First-principles data

[r2SCAN on HSE06 geometries] baddeleyite-type hafnium oxide, native hafnium interstitial, charge -1, spin 1/2, about C1 symmetry, nucleus: O with 5 Hf at 2.12 to 2.30 Å, 2.19 Å from the atom with the most spin (remark: in a test radical the isotropic part was over 25% off the all-electron value): ¹⁷O A_iso = -15.4 MHz, A_dip(¹⁷O) (A∥ = A_iso + 2A_dip) = -1.11 MHz
[PBEsol on HSE06 geometries] alpha-quartz silica, hydrogen–aluminum defect pair (Hᵢ–Al_{Si}), charge -1, spin 1/2, about C1 symmetry, nucleus: O with 2 Si at 1.60 to 1.61 Å, 2.34 Å from the atom with the most spin (remark: this charge is never the stable one): ¹⁷O A_iso = -32.4 MHz, A_dip(¹⁷O) (A∥ = A_iso + 2A_dip) = -4.32 MHz, electric quadrupole interaction constant eQV_zz/h of O-17 = -5.30 MHz, site spin magnetisation (Voronoi-cell integration) = 0.028 electrons